DFT results

We ran optPBE-vdW on neutral antisite Ga on the Al sublattice (Ga_{Al}) (site 1 of 2) in In4GaAl2P7 (Imm2, orthorhombic) (28-atom cell) and found that its calculated largest gap near EF is 1.092 eV and its calculated HOMO-LUMO energy gap ΔEHL is 1.092 eV.

We ran r²SCAN+SOC on the (010) surface of Ta5W (Cmmm) (13.9 Å film) and found that its work function φ is 4.87 eV.